Simulation summary

dissociation of gaseous RuCl3(NH2) into RuCl3 and NH2 | ωB97M-V//ωB97X-D3(BJ) (remark: not checked against measurements) | bond cleavage energy at 0 K: 2.46 eV
gas-phase dissociation SiH2(SiMe3) → SiH(SiMe3) + H | B2GP-PLYP-D3(BJ)//ωB97X-D3(BJ) (remark: not checked against measurements) | bond cleavage energy at 0 K: 3.13 eV
O atom loss from gaseous ClO2F to form ClOF | r²SCAN-D4//ωB97X-D3(BJ) (remark: not checked against measurements) | bond cleavage energy at 0 K: 3.37 eV
gas-phase dissociation Zn(tBu) → Zn + tBu | r²SCAN-D4//ωB97X-D3(BJ) (remark: not checked against measurements) | bond cleavage energy at 0 K: 0.27 eV